First-principles data

[PBEsol+SOC] TiAlAg2 (Cmcm, orthorhombic) (remark: doubtful: it includes the strain energy of another functional's geometry): mixing enthalpy with respect to P63/mmc TiAg3 and P63/mmc TiAl3 = -66.06 meV per atom